Computed values

We ran HSE06 on Sr<sub>2</sub>CuO<sub>3</sub> in Immm, #71 (+2.4% biaxial (001) strain at constant perpendicular cell length) (remark: without LO-TO splitting) and found that its highest Γ-point phonon frequency is 483 cm^-1. When Zr<sub>2</sub>AuAs<sub>4</sub> in P-4m2, #115 is calculated with PBEsol, the bulk modulus B<sub>0</sub> is 121 GPa. When In2SnS in I-42d (-1.5% biaxial strain in the (001) plane) is calculated with r2SCAN, the strain energy E<sub>s</sub> is 2.289 meV/atom and the mean biaxial stress (tension positive) is -0.819 GPa. We ran HISS+SOC on Ta<sub>8</sub>AlGaGe<sub>2</sub> in P422, #89 (under biaxial strain of -2.4% in the (001) plane) and found that its calculated bandgap energy is 0.00 eV. When In<sub>2</sub>SnS<sub>5</sub> in P1, #1 is calculated with v2-sregTM, the conduction-band effective mass is 0.31 m_0. We ran LDA on Ni<sub>2</sub>CuAl in P4/mmm, #123 and found that its mean atomic volume is 10.8 Å³ per atom. We ran HSE06 on MgCu<sub>2</sub>Ga<sub>2</sub>S<sub>5</sub> in Cm, #8 and found that its calculated bandgap energy is 1.70 eV. When Zr<sub>2</sub>HfTi<sub>3</sub>O<sub>2</sub> in Imm2, #44 is calculated with PBEsol, the mean atomic volume is 15.1 Å³ per atom.